Simulation summary

Formula & Space group & System & measured & Theory & Remark & Result \\
\hline
TlFeO3 & P6_3/mmc, no. 194 & - & - & r²SCAN+rVV10 & - & magnetisation with spins free to turn 0.00 T; net moment per magnetic atom with spins free to turn 0.00 μB \\
AgZn2InSe3S & P1, no. 1 & - & - & r²SCAN+rVV10 & - & bulk modulus 64 GPa \\
Ni3(PO4)2 & R-3m & - & - & r²SCAN+U & - & density 4.86 g/cm³; energy above competing phases 53 meV/atom \\
Ni2PtO4 & P222_1, no. 17 & - & - & r²SCAN+U & - & lead of the best altermagnetic order over the best other -13.8 meV per magnetic atom \\
Ni6Ga3SiAs2 & Pmn2_1, no. 31 & - & - & r2SCAN & - & density 7.82 g/cm³; cohesive energy 4.26 eV/atom; states at Fermi level 0.298 per eV per atom \\
Ba2Sc2Te5 & Cmc2_1, no. 36 & - & - & r2SCAN & - & volume 36 Å³/atom \\
NiTiTe4 & P4/nbm & - & - & r²SCAN+rVV10 & the magnetic order is undecided & net moment 0.0 μB/atom \\
Zr2SnO6 & P-3m1, no. 164 & - & - & r²SCAN+rVV10 & - & calculated band gap 3.5 eV \\
Si4C4HCl & P3m1, no. 156 & - & - & r2SCAN & - & volume 11 Å³/atom \\
CoScVS4 & P4122 & - & - & r²SCAN+rVV10 & - & volume 18 Å³/atom \\
W2Co3Si & P6_3/mmc, no. 194 & - & - & r2SCAN & - & volume 12 Å³/atom \\
NaCd4BiAs4 & P2/m & - & - & a learned potential, on a structure that the potential relaxed and DFT didn't & - & volume by a learned potential, on a structure that it relaxed and DFT didn't 24.15 Å³ per atom; formation energy by a learned potential, on a structure that it relaxed and DFT didn't -0.172 eV per atom; energy above rivals by a learned potential, on a structure that it relaxed and DFT didn't 45 meV per atom \\
Ni3Al4 & Cmmm, no. 65 & - & - & r2SCAN & - & energy of formation -0.6 eV/atom \\
Li2FeP4O12 & Pnna & - & - & HSE06 & - & energy of formation -2.3 eV/atom \\
Sr3SnSe4 & Pm-3m, no. 221 & - & - & the RPA on formation and cohesion (on r²SCAN's orbitals) & from white Sn & formation energy by the RPA -1.88 eV per atom \\
Pb2TiO4 & P4_2/mbc, no. 135 & - & - & r²SCAN+rVV10 & - & volume 16 Å³/atom \\
Hf2GeO2 & Imma & no spin & - & r2SCAN & - & energy of formation -2.5 eV/atom \\
FeNiAs & P4/nmm, no. 129 & - & - & r2SCAN & - & energy of formation -0.1 eV/atom \\
Mn3PdP4 & P2_1/m, no. 11 & - & - & a learned potential, on a structure that the potential relaxed and DFT didn't & - & volume by a learned potential, on a structure that it relaxed and DFT didn't 12.63 Å³ per atom; formation energy by a learned potential, on a structure that it relaxed and DFT didn't -0.510 eV per atom; energy above rivals by a learned potential, on a structure that it relaxed and DFT didn't 47 meV per atom \\
KNiSb & Cmcm, no. 63 & - & - & r2SCAN & - & volume 26 Å³/atom \\
U2IrZn3 & P6_3/mmc, no. 194 & - & - & r2SCAN & - & bulk modulus 114 GPa \\
ScZrMn3Co & Cmc2_1, no. 36 & - & - & r2SCAN & - & bulk modulus 88 GPa \\
orthorhombic Cu3SnS4 & - & - & Cu3SnS4 (kuramite, I-42m): density 4.56 g/cm³ (calculated from cell, X-ray) & r²SCAN+rVV10 & - & density 4.79 g/cm³; cohesive energy 3.95 eV/atom; states at Fermi level 0.423 per eV per atom \\
La2Tc2O7 & Fd-3m & (111) surface & - & r2SCAN & may be polar & surface energy 1.2 J/m2 \\